Relaxed structures from a DFT study of the etch step *Cu + *OH + HBr(g) → *Cu-Br + H2O(g) (HBr turning OH into H2O; once the site has reacted with 1 HBr) on bare Cu2O(111)

They can include metastable forms, forms that only their symmetry keeps from distorting, and reference structures, such as a clean host or a free molecule. Many lattices were held, and may come from another functional. Learned potentials proposed many of the starting structures, and made any amorphous part.

A slab (64 Cu and 32 O atoms), relaxed in r2SCAN+rVV10 with the first 48 atoms held:
96
Lattice="11.9648 0 0 -5.9824 10.3618 0 0 0 22.5" pbc="T T F"
O 3.5 1.739 6
O 9.482 1.739 6
O 0.509 6.92 6
O 6.491 6.92 6
Cu -1.04 2.603 6.627
Cu 4.942 2.603 6.627
Cu -4.031 7.784 6.627
Cu 1.951 7.784 6.627
Cu 3.378 0.077 6.687
Cu 9.361 0.077 6.687
Cu 2.124 2.662 6.716
Cu 8.107 2.662 6.716
Cu 0.387 5.258 6.687
Cu 6.369 5.258 6.687
Cu -0.867 7.843 6.716
Cu 5.116 7.843 6.716
O 0.505 3.472 7.111
O 6.487 3.472 7.111
O -2.486 8.653 7.111
O 3.496 8.653 7.111
Cu -2.011 4.684 7.224
Cu 3.971 4.684 7.224
Cu -5.002 9.865 7.224
Cu 0.98 9.865 7.224
O -0.15 0.395 8.472
O 5.833 0.395 8.472
O -3.141 5.576 8.472
O 2.841 5.576 8.472
Cu 0.05 3.676 8.914
Cu 6.032 3.676 8.914
Cu -2.941 8.857 8.914
Cu 3.041 8.857 8.914
Cu 1.334 1.229 9.211
Cu 4.325 1.218 9.158
Cu 7.316 1.229 9.211
Cu 10.307 1.218 9.158
Cu -1.658 6.41 9.211
Cu 1.334 6.399 9.158
Cu 4.325 6.41 9.211
Cu 7.316 6.399 9.158
Cu 2.772 3.872 9.252
Cu 8.754 3.872 9.252
Cu -0.219 9.053 9.252
Cu 5.763 9.053 9.252
O 2.842 2.11 9.836
O 8.824 2.11 9.836
O -0.149 7.291 9.836
O 5.833 7.291 9.836
O -0.264 3.753 10.738
O 5.721 3.757 10.738
O -3.224 8.941 10.741
O 2.756 8.937 10.74
Cu 1.253 4.695 11.279
Cu 7.239 4.693 11.281
Cu -4.723 9.893 11.289
Cu 1.262 9.895 11.292
Cu -0.243 2.027 11.434
Cu 5.74 2.033 11.434
Cu -1.746 4.636 11.398
Cu 4.238 4.64 11.396
Cu -3.208 7.215 11.435
Cu 2.777 7.211 11.434
Cu -1.718 9.811 11.385
Cu 4.26 9.807 11.386
Cu 2.728 1.811 11.664
Cu 8.708 1.816 11.664
Cu -0.137 7.003 11.668
Cu 5.836 7.004 11.669
O 5.735 0.309 12.106
O 11.714 0.303 12.107
O 2.755 5.486 12.102
O 8.74 5.489 12.102
Cu 2.45 4.08 13.352
Cu 8.423 4.099 13.367
Cu 0.083 9.275 13.364
Cu 6.078 9.273 13.365
O 2.63 1.295 13.464
O 8.604 1.313 13.466
O -0.09 6.486 13.468
O 5.883 6.488 13.469
Cu 1.109 2.205 13.946
Cu 4.12 2.295 13.895
Cu 10.103 2.304 13.89
Cu -0.113 4.683 13.876
Cu 5.858 4.687 13.88
Cu -1.584 7.479 13.892
Cu 4.392 7.489 13.89
Cu -3.328 9.857 13.882
Cu 2.644 9.873 13.878
Cu 7.085 2.221 13.953
Cu 1.428 7.402 13.953
Cu 7.408 7.391 13.955
O -0.36 3.035 14.564
O 5.612 3.041 14.574
O -3.082 8.211 14.574
O 2.898 8.229 14.572

A slab (1 Br, 64 Cu, 1 H and 32 O atoms), relaxed in r2SCAN+rVV10 with the first 48 atoms held:
98
Lattice="11.9648 0 0 -5.9824 10.3618 0 0 0 22.5" pbc="T T F"
O 3.5 1.739 6
O 9.482 1.739 6
O 0.509 6.92 6
O 6.491 6.92 6
Cu -1.04 2.603 6.627
Cu 4.942 2.603 6.627
Cu -4.031 7.784 6.627
Cu 1.951 7.784 6.627
Cu 3.378 0.077 6.687
Cu 9.361 0.077 6.687
Cu 2.124 2.662 6.716
Cu 8.107 2.662 6.716
Cu 0.387 5.258 6.687
Cu 6.369 5.258 6.687
Cu -0.867 7.843 6.716
Cu 5.116 7.843 6.716
O 0.505 3.472 7.111
O 6.487 3.472 7.111
O -2.486 8.653 7.111
O 3.496 8.653 7.111
Cu -2.011 4.684 7.224
Cu 3.971 4.684 7.224
Cu -5.002 9.865 7.224
Cu 0.98 9.865 7.224
O -0.15 0.395 8.472
O 5.833 0.395 8.472
O -3.141 5.576 8.472
O 2.841 5.576 8.472
Cu 0.05 3.676 8.914
Cu 6.032 3.676 8.914
Cu -2.941 8.857 8.914
Cu 3.041 8.857 8.914
Cu 1.334 1.229 9.211
Cu 4.325 1.218 9.158
Cu 7.316 1.229 9.211
Cu 10.307 1.218 9.158
Cu -1.658 6.41 9.211
Cu 1.334 6.399 9.158
Cu 4.325 6.41 9.211
Cu 7.316 6.399 9.158
Cu 2.772 3.872 9.252
Cu 8.754 3.872 9.252
Cu -0.219 9.053 9.252
Cu 5.763 9.053 9.252
O 2.842 2.11 9.836
O 8.824 2.11 9.836
O -0.149 7.291 9.836
O 5.833 7.291 9.836
O -0.262 3.838 10.745
O 5.699 3.775 10.732
O -3.245 8.959 10.742
O 2.779 8.974 10.74
Cu 4.217 4.752 11.281
Cu -1.702 9.847 11.281
Cu -4.727 9.911 11.31
Cu 5.758 2.056 11.435
Cu 7.209 4.597 11.422
Cu 1.214 4.706 11.44
Cu -3.257 7.238 11.429
Cu 4.256 9.91 11.375
Cu -0.227 2.133 11.467
Cu -1.755 4.67 11.476
Cu 2.759 7.261 11.459
Cu 1.29 9.824 11.458
Cu 2.732 1.823 11.659
Cu 8.762 1.976 11.661
Cu 5.759 6.983 11.668
Cu -0.254 7.276 11.668
O 5.753 0.322 12.079
O -0.218 0.4 12.076
O 2.713 5.533 12.116
O 8.671 5.511 12.097
Cu 3.119 4.195 13.39
Cu 5.929 9.402 13.388
O 2.58 1.343 13.462
O 8.783 1.86 13.49
O 5.663 6.49 13.476
O -0.327 7.263 13.513
Cu 8.897 0.036 13.738
Cu -1.68 2.94 13.661
Cu -0.321 5.415 13.666
Cu 1.308 8.097 13.745
Cu -0.988 9.987 13.676
Cu 4.273 7.664 13.811
Cu 7.109 2.522 13.876
Cu 1.3 2.572 13.873
Cu 5.525 4.706 13.946
Cu 8.923 5.22 13.915
Cu 4.129 2.167 14.033
Cu 7.1 7.454 14.113
Cu -1.961 7.83 14.136
Cu -3.475 9.967 14.07
O 2.905 8.699 14.337
O -0.075 3.681 14.436
O 5.559 3.041 14.645
O -3.519 8.36 14.881
H -0.275 3.761 15.385
Br -2.698 4.775 16.074

A slab (1 Br, 64 Cu, 1 H and 32 O atoms), relaxed in r2SCAN+rVV10 with the first 48 atoms held:
98
Lattice="11.9648 0 0 -5.9824 10.3618 0 0 0 22.5" pbc="T T F"
O 3.5 1.739 6
O 9.482 1.739 6
O 0.509 6.92 6
O 6.491 6.92 6
Cu -1.04 2.603 6.627
Cu 4.942 2.603 6.627
Cu -4.031 7.784 6.627
Cu 1.951 7.784 6.627
Cu 3.378 0.077 6.687
Cu 9.361 0.077 6.687
Cu 2.124 2.662 6.716
Cu 8.107 2.662 6.716
Cu 0.387 5.258 6.687
Cu 6.369 5.258 6.687
Cu -0.867 7.843 6.716
Cu 5.116 7.843 6.716
O 0.505 3.472 7.111
O 6.487 3.472 7.111
O -2.486 8.653 7.111
O 3.496 8.653 7.111
Cu -2.011 4.684 7.224
Cu 3.971 4.684 7.224
Cu -5.002 9.865 7.224
Cu 0.98 9.865 7.224
O -0.15 0.395 8.472
O 5.833 0.395 8.472
O -3.141 5.576 8.472
O 2.841 5.576 8.472
Cu 0.05 3.676 8.914
Cu 6.032 3.676 8.914
Cu -2.941 8.857 8.914
Cu 3.041 8.857 8.914
Cu 1.334 1.229 9.211
Cu 4.325 1.218 9.158
Cu 7.316 1.229 9.211
Cu 10.307 1.218 9.158
Cu -1.658 6.41 9.211
Cu 1.334 6.399 9.158
Cu 4.325 6.41 9.211
Cu 7.316 6.399 9.158
Cu 2.772 3.872 9.252
Cu 8.754 3.872 9.252
Cu -0.219 9.053 9.252
Cu 5.763 9.053 9.252
O 2.842 2.11 9.836
O 8.824 2.11 9.836
O -0.149 7.291 9.836
O 5.833 7.291 9.836
O 5.755 3.766 10.739
O -3.272 8.968 10.731
O 2.743 8.957 10.742
O -0.221 3.821 10.752
Cu 7.262 4.739 11.247
Cu 1.22 9.862 11.287
Cu 4.25 9.885 11.3
Cu 5.74 2.047 11.443
Cu 4.266 4.609 11.432
Cu -1.688 4.703 11.437
Cu 2.792 7.239 11.437
Cu -1.769 9.808 11.444
Cu -4.73 9.916 11.384
Cu -0.227 2.113 11.47
Cu 1.282 4.644 11.478
Cu -3.219 7.254 11.451
Cu 8.81 1.816 11.664
Cu 2.792 1.966 11.662
Cu 5.792 6.978 11.669
Cu -0.152 7.252 11.672
O 5.723 0.313 12.089
O 11.698 0.381 12.082
O 2.805 5.511 12.11
O 8.767 5.52 12.096
Cu 8.384 4.128 13.32
Cu 5.564 9.356 13.368
O 8.905 1.288 13.461
O 2.706 1.832 13.488
O 5.845 6.459 13.473
O -0.154 7.201 13.517
Cu 2.602 0.009 13.738
Cu 1.201 2.904 13.663
Cu -0.163 5.353 13.669
Cu -1.778 8.054 13.743
Cu 0.505 9.923 13.664
Cu 7.231 7.637 13.817
Cu 4.38 2.494 13.882
Cu 10.184 2.514 13.891
Cu 5.988 4.674 13.936
Cu 2.556 5.181 13.923
Cu 7.362 2.127 14.022
Cu 4.398 7.41 14.106
Cu 1.479 7.773 14.139
Cu 2.994 9.911 14.064
O -3.367 8.674 14.34
O -0.41 3.625 14.451
O 5.939 3.01 14.636
O 3.042 8.302 14.872
H -0.204 3.705 15.399
Br 2.232 4.69 16.076

A slab (1 Br, 64 Cu, 1 H and 32 O atoms), relaxed in r2SCAN+rVV10 with the first 48 atoms held:
98
Lattice="11.9648 0 0 -5.9824 10.3618 0 0 0 22.5" pbc="T T F"
O 3.5 1.739 6
O 9.482 1.739 6
O 0.509 6.92 6
O 6.491 6.92 6
Cu -1.04 2.603 6.627
Cu 4.942 2.603 6.627
Cu -4.031 7.784 6.627
Cu 1.951 7.784 6.627
Cu 3.378 0.077 6.687
Cu 9.361 0.077 6.687
Cu 2.124 2.662 6.716
Cu 8.107 2.662 6.716
Cu 0.387 5.258 6.687
Cu 6.369 5.258 6.687
Cu -0.867 7.843 6.716
Cu 5.116 7.843 6.716
O 0.505 3.472 7.111
O 6.487 3.472 7.111
O -2.486 8.653 7.111
O 3.496 8.653 7.111
Cu -2.011 4.684 7.224
Cu 3.971 4.684 7.224
Cu -5.002 9.865 7.224
Cu 0.98 9.865 7.224
O -0.15 0.395 8.472
O 5.833 0.395 8.472
O -3.141 5.576 8.472
O 2.841 5.576 8.472
Cu 0.05 3.676 8.914
Cu 6.032 3.676 8.914
Cu -2.941 8.857 8.914
Cu 3.041 8.857 8.914
Cu 1.334 1.229 9.211
Cu 4.325 1.218 9.158
Cu 7.316 1.229 9.211
Cu 10.307 1.218 9.158
Cu -1.658 6.41 9.211
Cu 1.334 6.399 9.158
Cu 4.325 6.41 9.211
Cu 7.316 6.399 9.158
Cu 2.772 3.872 9.252
Cu 8.754 3.872 9.252
Cu -0.219 9.053 9.252
Cu 5.763 9.053 9.252
O 2.842 2.11 9.836
O 8.824 2.11 9.836
O -0.149 7.291 9.836
O 5.833 7.291 9.836
O -0.254 3.815 10.747
O 5.706 3.783 10.732
O -3.246 8.941 10.741
O 2.77 8.967 10.742
Cu 4.226 4.764 11.277
Cu -1.707 9.842 11.27
Cu -4.726 9.906 11.297
Cu 5.747 2.067 11.445
Cu 7.218 4.596 11.428
Cu 1.221 4.692 11.434
Cu -3.254 7.222 11.437
Cu 1.28 9.827 11.45
Cu 4.251 9.889 11.393
Cu -0.225 2.106 11.462
Cu -1.747 4.641 11.485
Cu 2.755 7.251 11.459
Cu 2.767 1.795 11.658
Cu 8.75 1.976 11.66
Cu 5.758 6.994 11.671
Cu -0.244 7.223 11.67
O 5.742 0.326 12.07
O 11.745 0.378 12.087
O 2.715 5.522 12.122
O 8.685 5.494 12.11
Cu 3.11 4.126 13.341
O 2.646 1.253 13.448
Cu 5.991 9.356 13.366
O 8.759 1.862 13.487
O 5.648 6.499 13.478
O -0.292 7.141 13.517
Cu -0.9 9.829 13.63
Cu 8.848 0.039 13.734
Cu -1.668 2.888 13.663
Cu -0.276 5.292 13.667
Cu 4.258 7.677 13.801
Cu 1.299 8.049 13.754
Cu 1.349 2.461 13.877
Cu 7.096 2.541 13.88
Cu 5.508 4.715 13.945
Cu 8.949 5.161 13.921
Cu 4.158 2.136 14.027
Cu 7.119 7.406 14.115
Cu -3.415 9.876 14.054
Cu -1.917 7.721 14.151
O 2.881 8.703 14.329
O -0.034 3.557 14.442
O 5.549 3.057 14.657
O -3.473 8.275 14.879
H -0.226 3.642 15.392
Br -2.626 4.719 16.076

A slab (1 Br, 64 Cu, 1 H and 32 O atoms), relaxed in r2SCAN+rVV10 with the first 48 atoms held:
98
Lattice="11.9648 0 0 -5.9824 10.3618 0 0 0 25" pbc="T T F"
O 3.5 1.739 6
O 9.482 1.739 6
O 0.509 6.92 6
O 6.491 6.92 6
Cu -1.04 2.603 6.627
Cu 4.942 2.603 6.627
Cu -4.031 7.784 6.627
Cu 1.951 7.784 6.627
Cu 3.378 0.077 6.687
Cu 9.361 0.077 6.687
Cu 2.124 2.662 6.716
Cu 8.107 2.662 6.716
Cu 0.387 5.258 6.687
Cu 6.369 5.258 6.687
Cu -0.867 7.843 6.716
Cu 5.116 7.843 6.716
O 0.505 3.472 7.111
O 6.487 3.472 7.111
O -2.486 8.653 7.111
O 3.496 8.653 7.111
Cu -2.011 4.684 7.224
Cu 3.971 4.684 7.224
Cu -5.002 9.865 7.224
Cu 0.98 9.865 7.224
O -0.15 0.395 8.472
O 5.833 0.395 8.472
O -3.141 5.576 8.472
O 2.841 5.576 8.472
Cu 0.05 3.676 8.914
Cu 6.032 3.676 8.914
Cu -2.941 8.857 8.914
Cu 3.041 8.857 8.914
Cu 1.334 1.229 9.211
Cu 4.325 1.218 9.158
Cu 7.316 1.229 9.211
Cu 10.307 1.218 9.158
Cu -1.658 6.41 9.211
Cu 1.334 6.399 9.158
Cu 4.325 6.41 9.211
Cu 7.316 6.399 9.158
Cu 2.772 3.872 9.252
Cu 8.754 3.872 9.252
Cu -0.219 9.053 9.252
Cu 5.763 9.053 9.252
O 2.842 2.11 9.836
O 8.824 2.11 9.836
O -0.149 7.291 9.836
O 5.833 7.291 9.836
O -0.256 3.816 10.747
O 5.705 3.779 10.732
O -3.251 8.94 10.742
O 2.768 8.973 10.741
Cu 4.228 4.767 11.272
Cu -1.711 9.841 11.269
Cu -4.731 9.9 11.304
Cu 5.742 2.064 11.447
Cu 7.215 4.592 11.433
Cu 1.217 4.699 11.432
Cu -3.256 7.22 11.437
Cu 4.25 9.893 11.392
Cu -0.228 2.11 11.468
Cu -1.75 4.642 11.482
Cu 2.752 7.258 11.457
Cu 1.28 9.83 11.458
Cu 2.761 1.79 11.658
Cu 8.758 1.978 11.662
Cu 5.756 7.004 11.671
Cu -0.248 7.227 11.67
O 5.737 0.324 12.075
O 11.743 0.38 12.091
O 2.714 5.529 12.114
O 8.683 5.493 12.112
Cu 3.099 4.123 13.323
O 2.638 1.247 13.449
Cu 5.981 9.374 13.388
O 8.763 1.865 13.49
O 5.642 6.514 13.477
O -0.301 7.147 13.517
Cu -0.906 9.821 13.631
Cu 8.85 0.042 13.739
Cu -1.669 2.892 13.685
Cu -0.285 5.299 13.675
Cu 4.25 7.688 13.802
Cu 1.288 8.059 13.762
Cu 1.344 2.46 13.876
Cu 7.096 2.547 13.868
Cu 5.499 4.726 13.926
Cu 8.949 5.166 13.924
Cu 4.15 2.139 14.012
Cu 7.111 7.417 14.124
Cu -3.42 9.876 14.07
Cu -1.926 7.722 14.159
O 2.872 8.707 14.338
O -0.03 3.564 14.449
O 5.544 3.065 14.631
O -3.479 8.275 14.895
H -0.212 3.649 15.4
Br -2.631 4.718 16.077

A slab (2 Br, 64 Cu, 2 H and 32 O atoms), relaxed in r2SCAN+rVV10 with the first 48 atoms held:
100
Lattice="11.9648 0 0 -5.9824 10.3618 0 0 0 25" pbc="T T F"
O 3.5 1.739 6
O 9.482 1.739 6
O 0.509 6.92 6
O 6.491 6.92 6
Cu -1.04 2.603 6.627
Cu 4.942 2.603 6.627
Cu -4.031 7.784 6.627
Cu 1.951 7.784 6.627
Cu 3.378 0.077 6.687
Cu 9.361 0.077 6.687
Cu 2.124 2.662 6.716
Cu 8.107 2.662 6.716
Cu 0.387 5.258 6.687
Cu 6.369 5.258 6.687
Cu -0.867 7.843 6.716
Cu 5.116 7.843 6.716
O 0.505 3.472 7.111
O 6.487 3.472 7.111
O -2.486 8.653 7.111
O 3.496 8.653 7.111
Cu -2.011 4.684 7.224
Cu 3.971 4.684 7.224
Cu -5.002 9.865 7.224
Cu 0.98 9.865 7.224
O -0.15 0.395 8.472
O 5.833 0.395 8.472
O -3.141 5.576 8.472
O 2.841 5.576 8.472
Cu 0.05 3.676 8.914
Cu 6.032 3.676 8.914
Cu -2.941 8.857 8.914
Cu 3.041 8.857 8.914
Cu 1.334 1.229 9.211
Cu 4.325 1.218 9.158
Cu 7.316 1.229 9.211
Cu 10.307 1.218 9.158
Cu -1.658 6.41 9.211
Cu 1.334 6.399 9.158
Cu 4.325 6.41 9.211
Cu 7.316 6.399 9.158
Cu 2.772 3.872 9.252
Cu 8.754 3.872 9.252
Cu -0.219 9.053 9.252
Cu 5.763 9.053 9.252
O 2.842 2.11 9.836
O 8.824 2.11 9.836
O -0.149 7.291 9.836
O 5.833 7.291 9.836
O 5.689 3.723 10.732
O -0.351 3.959 10.681
O 2.871 9.001 10.749
O -3.314 9.097 10.722
Cu -1.704 9.831 11.297
Cu 5.807 1.995 11.406
Cu 4.225 4.611 11.441
Cu 7.147 4.642 11.417
Cu 1.155 4.737 11.445
Cu 2.798 7.286 11.425
Cu -3.315 7.396 11.436
Cu -4.768 10.016 11.423
Cu 4.308 9.966 11.428
Cu -0.308 2.317 11.548
Cu -1.819 4.795 11.465
Cu 1.359 9.789 11.455
Cu 8.79 1.998 11.68
Cu 2.605 2.07 11.671
Cu 5.742 7.116 11.661
Cu -0.317 7.325 11.674
O 5.812 0.252 12.033
O 2.736 5.545 12.026
O 8.582 5.653 12.028
O -0.24 0.574 12.105
O 8.877 1.915 13.521
O 2.32 2.057 13.505
Cu -1.651 3.244 13.525
O 5.708 6.925 13.495
O -0.451 7.316 13.512
Cu 4.759 0.328 13.602
Cu 0.83 3.302 13.589
Cu -0.428 5.363 13.576
Cu 7.198 2.675 13.727
Cu 5.668 5.098 13.748
Cu 8.856 0.088 13.76
Cu 4.036 2.687 13.802
Cu 8.914 5.268 13.799
Cu 2.197 5.402 13.79
Cu 1.225 8.056 13.761
Cu 5.529 10.027 13.814
Cu 2.397 0.278 13.943
Cu 4.215 7.933 13.868
Cu 7.095 8.058 13.915
Cu -1.991 8.265 13.884
O 5.625 3.376 14.276
O 2.739 8.78 14.429
O -3.49 8.974 14.612
O -0.455 1.274 15.223
H 10.663 1.525 15.626
Br 1.388 4.641 15.741
Br -2.38 4.492 15.781
H 0.226 1.417 15.896

A slab (2 Br, 64 Cu, 2 H and 32 O atoms), relaxed in r2SCAN+rVV10 with the first 48 atoms held:
100
Lattice="11.9648 0 0 -5.9824 10.3618 0 0 0 25" pbc="T T F"
O 3.5 1.739 6
O 9.482 1.739 6
O 0.509 6.92 6
O 6.491 6.92 6
Cu -1.04 2.603 6.627
Cu 4.942 2.603 6.627
Cu -4.031 7.784 6.627
Cu 1.951 7.784 6.627
Cu 3.378 0.077 6.687
Cu 9.361 0.077 6.687
Cu 2.124 2.662 6.716
Cu 8.107 2.662 6.716
Cu 0.387 5.258 6.687
Cu 6.369 5.258 6.687
Cu -0.867 7.843 6.716
Cu 5.116 7.843 6.716
O 0.505 3.472 7.111
O 6.487 3.472 7.111
O -2.486 8.653 7.111
O 3.496 8.653 7.111
Cu -2.011 4.684 7.224
Cu 3.971 4.684 7.224
Cu -5.002 9.865 7.224
Cu 0.98 9.865 7.224
O -0.15 0.395 8.472
O 5.833 0.395 8.472
O -3.141 5.576 8.472
O 2.841 5.576 8.472
Cu 0.05 3.676 8.914
Cu 6.032 3.676 8.914
Cu -2.941 8.857 8.914
Cu 3.041 8.857 8.914
Cu 1.334 1.229 9.211
Cu 4.325 1.218 9.158
Cu 7.316 1.229 9.211
Cu 10.307 1.218 9.158
Cu -1.658 6.41 9.211
Cu 1.334 6.399 9.158
Cu 4.325 6.41 9.211
Cu 7.316 6.399 9.158
Cu 2.772 3.872 9.252
Cu 8.754 3.872 9.252
Cu -0.219 9.053 9.252
Cu 5.763 9.053 9.252
O 2.842 2.11 9.836
O 8.824 2.11 9.836
O -0.149 7.291 9.836
O 5.833 7.291 9.836
O 5.694 3.747 10.745
O -0.301 3.935 10.733
O -3.273 9.035 10.742
O 2.854 8.919 10.761
Cu -1.702 9.83 11.337
Cu -4.748 9.998 11.329
Cu 5.787 2.017 11.406
Cu 4.224 4.629 11.44
Cu 7.18 4.629 11.41
Cu -3.289 7.316 11.424
Cu 1.37 9.784 11.441
Cu 4.281 9.925 11.395
Cu -0.287 2.244 11.472
Cu 1.207 4.712 11.465
Cu -1.799 4.756 11.451
Cu 2.818 7.204 11.467
Cu 2.682 1.979 11.653
Cu 8.679 2.005 11.66
Cu 5.827 7.052 11.664
Cu -0.196 7.407 11.665
O 5.826 0.268 12.015
O -0.252 0.512 12.07
O 2.738 5.482 12.14
O 8.626 5.582 12.068
O 2.46 1.857 13.479
O 8.593 1.922 13.491
O 5.879 6.746 13.495
O -0.257 7.542 13.505
Cu 6 9.69 13.509
Cu -0.469 5.698 13.638
Cu 4.919 0.356 13.678
Cu 10.05 3.038 13.696
Cu 8.86 0.123 13.761
Cu 1.096 3.008 13.816
Cu 4.433 7.829 13.847
Cu 1.432 8.176 13.85
Cu 6.94 2.607 13.944
Cu 8.81 5.455 13.908
Cu 4.023 2.637 14.049
Cu 3.008 5.025 13.963
Cu 5.616 4.99 13.991
Cu -1.857 8.314 14.014
Cu 2.491 0.104 14.053
Cu 7.281 7.789 14.095
O -0.395 3.948 14.397
O 3.025 8.802 14.403
O 5.502 3.353 14.738
O -3.401 8.835 14.797
H 1.77 7.072 15.179
H -0.558 4.071 15.35
Br 2.251 5.823 16.036
Br -2.878 5.224 16.102

A slab (2 Br, 64 Cu, 2 H and 32 O atoms), relaxed in r2SCAN+rVV10 with the first 48 atoms held:
100
Lattice="11.9648 0 0 -5.9824 10.3618 0 0 0 25" pbc="T T F"
O 3.5 1.739 6
O 9.482 1.739 6
O 0.509 6.92 6
O 6.491 6.92 6
Cu -1.04 2.603 6.627
Cu 4.942 2.603 6.627
Cu -4.031 7.784 6.627
Cu 1.951 7.784 6.627
Cu 3.378 0.077 6.687
Cu 9.361 0.077 6.687
Cu 2.124 2.662 6.716
Cu 8.107 2.662 6.716
Cu 0.387 5.258 6.687
Cu 6.369 5.258 6.687
Cu -0.867 7.843 6.716
Cu 5.116 7.843 6.716
O 0.505 3.472 7.111
O 6.487 3.472 7.111
O -2.486 8.653 7.111
O 3.496 8.653 7.111
Cu -2.011 4.684 7.224
Cu 3.971 4.684 7.224
Cu -5.002 9.865 7.224
Cu 0.98 9.865 7.224
O -0.15 0.395 8.472
O 5.833 0.395 8.472
O -3.141 5.576 8.472
O 2.841 5.576 8.472
Cu 0.05 3.676 8.914
Cu 6.032 3.676 8.914
Cu -2.941 8.857 8.914
Cu 3.041 8.857 8.914
Cu 1.334 1.229 9.211
Cu 4.325 1.218 9.158
Cu 7.316 1.229 9.211
Cu 10.307 1.218 9.158
Cu -1.658 6.41 9.211
Cu 1.334 6.399 9.158
Cu 4.325 6.41 9.211
Cu 7.316 6.399 9.158
Cu 2.772 3.872 9.252
Cu 8.754 3.872 9.252
Cu -0.219 9.053 9.252
Cu 5.763 9.053 9.252
O 2.842 2.11 9.836
O 8.824 2.11 9.836
O -0.149 7.291 9.836
O 5.833 7.291 9.836
O 5.692 3.75 10.744
O -0.292 3.942 10.734
O -3.261 9.025 10.745
O 2.846 8.931 10.761
Cu -1.692 9.836 11.326
Cu -4.736 9.983 11.336
Cu 5.79 2.024 11.416
Cu 4.221 4.631 11.439
Cu 7.18 4.622 11.424
Cu -3.285 7.307 11.43
Cu 1.363 9.794 11.448
Cu 4.284 9.927 11.39
Cu -0.275 2.248 11.468
Cu 1.214 4.726 11.465
Cu -1.793 4.757 11.456
Cu 2.813 7.218 11.47
Cu 2.688 1.969 11.653
Cu 8.713 2.009 11.661
Cu 5.825 7.054 11.661
Cu -0.203 7.413 11.665
O 5.824 0.28 12.034
O -0.238 0.511 12.053
O 2.742 5.496 12.143
O 8.629 5.574 12.077
O 2.478 1.836 13.481
O 8.666 1.922 13.493
O 5.86 6.751 13.491
O -0.275 7.557 13.506
Cu 5.961 9.708 13.517
Cu -0.455 5.71 13.641
Cu 4.883 0.288 13.679
Cu 10.114 3.048 13.694
Cu 8.901 0.118 13.77
Cu 1.133 3.004 13.827
Cu 7.016 2.632 13.913
Cu -3.141 5.45 13.917
Cu 4.417 7.832 13.853
Cu 1.415 8.183 13.862
Cu 4.054 2.62 14.015
Cu 3.039 5.003 13.956
Cu 5.635 4.984 13.964
Cu -1.884 8.287 14.046
Cu 2.474 0.088 14.071
Cu 7.253 7.797 14.098
O -0.343 3.967 14.404
O 3.009 8.798 14.423
O 5.545 3.335 14.684
O -3.426 8.822 14.823
H 1.779 7.047 15.184
H -0.511 4.088 15.356
Br 2.291 5.815 16.034
Br -2.831 5.231 16.109

A slab (2 Br, 64 Cu, 2 H and 32 O atoms), relaxed in r2SCAN+rVV10 with the first 48 atoms held:
100
Lattice="11.9648 0 0 -5.9824 10.3618 0 0 0 25" pbc="T T F"
O 3.5 1.739 6
O 9.482 1.739 6
O 0.509 6.92 6
O 6.491 6.92 6
Cu -1.04 2.603 6.627
Cu 4.942 2.603 6.627
Cu -4.031 7.784 6.627
Cu 1.951 7.784 6.627
Cu 3.378 0.077 6.687
Cu 9.361 0.077 6.687
Cu 2.124 2.662 6.716
Cu 8.107 2.662 6.716
Cu 0.387 5.258 6.687
Cu 6.369 5.258 6.687
Cu -0.867 7.843 6.716
Cu 5.116 7.843 6.716
O 0.505 3.472 7.111
O 6.487 3.472 7.111
O -2.486 8.653 7.111
O 3.496 8.653 7.111
Cu -2.011 4.684 7.224
Cu 3.971 4.684 7.224
Cu -5.002 9.865 7.224
Cu 0.98 9.865 7.224
O -0.15 0.395 8.472
O 5.833 0.395 8.472
O -3.141 5.576 8.472
O 2.841 5.576 8.472
Cu 0.05 3.676 8.914
Cu 6.032 3.676 8.914
Cu -2.941 8.857 8.914
Cu 3.041 8.857 8.914
Cu 1.334 1.229 9.211
Cu 4.325 1.218 9.158
Cu 7.316 1.229 9.211
Cu 10.307 1.218 9.158
Cu -1.658 6.41 9.211
Cu 1.334 6.399 9.158
Cu 4.325 6.41 9.211
Cu 7.316 6.399 9.158
Cu 2.772 3.872 9.252
Cu 8.754 3.872 9.252
Cu -0.219 9.053 9.252
Cu 5.763 9.053 9.252
O 2.842 2.11 9.836
O 8.824 2.11 9.836
O -0.149 7.291 9.836
O 5.833 7.291 9.836
O 5.708 3.756 10.75
O -0.298 3.942 10.733
O -3.252 9.013 10.745
O 2.767 8.966 10.744
Cu -1.683 9.871 11.284
Cu 4.248 9.93 11.323
Cu 4.233 4.63 11.441
Cu -4.737 9.935 11.365
Cu 5.79 2.052 11.46
Cu -0.284 2.245 11.476
Cu 7.193 4.61 11.47
Cu 1.217 4.708 11.46
Cu -1.781 4.768 11.462
Cu -3.287 7.304 11.458
Cu 2.762 7.258 11.463
Cu 1.294 9.807 11.497
Cu 8.803 1.948 11.659
Cu 2.604 1.969 11.653
Cu 5.755 7.096 11.659
Cu -0.312 7.419 11.654
O -0.246 0.481 11.995
O 5.782 0.336 12.12
O 2.747 5.517 12.1
O 8.651 5.571 12.111
O 2.276 1.847 13.466
O 8.841 1.78 13.483
O 5.706 6.787 13.477
O -0.48 7.606 13.478
Cu 5.575 9.733 13.519
Cu 4.628 0.225 13.615
Cu 7.242 2.713 13.716
Cu 10.168 2.998 13.812
Cu 0.954 3.094 13.771
Cu 5.642 4.969 13.778
Cu -0.481 5.819 13.835
Cu 1.254 8.167 13.8
Cu 2.992 10.332 13.829
Cu 2.773 5.15 13.912
Cu 8.436 5.174 13.911
Cu 4.227 7.773 13.949
Cu 3.886 2.564 14.006
Cu -2.094 8.286 14.048
Cu 2.28 0.112 14.081
Cu 7.064 7.874 14.076
O 5.573 3.211 14.52
O -0.455 4.098 14.545
O 2.812 8.686 14.541
O -3.608 8.85 14.846
H 5.678 3.332 15.479
H -0.427 4.109 15.513
Br 2.736 4.537 16.055
Br 8.224 4.714 16.081
